Computed values

crystal & system & functional & remark & binding energy (positive if bound) relative to interstitial H 4.9 Å into the GaN (Fermi level at the VBM of GaN) [eV] & binding energy (positive if bound) relative to interstitial H 4.9 Å into the GaN (Fermi level at mid-gap of GaN) [eV] & binding energy (positive if bound) relative to interstitial H 4.9 Å into the GaN (Fermi level at the CBM of GaN) [eV] \\
\hline
Ca on Ga's site with added H near the interface of Si3N4 on the polar faces of GaN & depth 3.0 Å in the GaN, Ga-polar (0001) face against Si$_{3}$N$_{4}$, interface 1 & HSE06 & one site in one model; its depth differs with its charge; not checked against measurements & 0.93 & 1.61 & 1.61 \\